| Formula | Symmetry | System | observed | Method | Result |
|---|---|---|---|---|---|
| cubic zinc telluride | F-43m | +1.5% shear deformation between [001] and [110] | ZnTe (F-43m): hole mobility = 0.01 m²/(V s), or 100 cm²/(V s) (300 K, p-type); unstrained ZnTe (zincblende, F-43m): electron mobility = 340 cm²/(V s) (300 K, intrinsic) | PBEsol on HSE06 bands + SOC | μ_n (directional avg., T = 300 K) 1252 cm² V⁻¹ s⁻¹; Tr(μ_h)/3 at T = 300 K 174.9 cm² V⁻¹ s⁻¹ |
| tetragonal BInN2 | P-4m2 | - | - | PBEsol on HSE06 bands + SOC | μ_n (directional avg., T = 300 K) 703.2 cm² V⁻¹ s⁻¹; basal-plane electron mobility at 300 K 724.3 cm² V⁻¹ s⁻¹; μ_n (∥ c, T = 300 K) 661.0 cm² V⁻¹ s⁻¹; Tr(μ_h)/3 at T = 300 K 81.73 cm² V⁻¹ s⁻¹; μ_h in the basal plane at 300 K 83.91 cm² V⁻¹ s⁻¹; hole drift mobility μ_p (∥ c, T = 300 K) 77.37 cm² V⁻¹ s⁻¹ |
| hexagonal N2WZn | P6_3/mmc | -2.25% biaxial strain parallel to (10-10) | - | PBEsol on HSE06 bands + SOC | μ_n (directional avg., T = 300 K) 117.6 cm² V⁻¹ s⁻¹; average electron mobility in the strained plane at 300 K 126.8 cm² V⁻¹ s⁻¹; μ_e,⊥(300 K) along the strain-plane normal 99.08 cm² V⁻¹ s⁻¹; Tr(μ_h)/3 at T = 300 K 94.01 cm² V⁻¹ s⁻¹; mean in-plane hole mobility at 300 K (plane of strain) 85.11 cm² V⁻¹ s⁻¹; hole drift mobility perpendicular to the plane of strain (T = 300 K) 111.8 cm² V⁻¹ s⁻¹ |
| GaAlBP3 | P3m1 | +0.75% biaxial strain in the (0001) plane | - | PBEsol on HSE06 bands + SOC | μ_n (directional avg., T = 300 K) 198.5 cm² V⁻¹ s⁻¹; average electron mobility in the strained plane at 300 K 209.9 cm² V⁻¹ s⁻¹; μ_e,⊥(300 K) along the strain-plane normal 175.8 cm² V⁻¹ s⁻¹; Tr(μ_h)/3 at T = 300 K 352.6 cm² V⁻¹ s⁻¹; mean in-plane hole mobility at 300 K (plane of strain) 457.6 cm² V⁻¹ s⁻¹; hole drift mobility perpendicular to the plane of strain (T = 300 K) 142.7 cm² V⁻¹ s⁻¹ |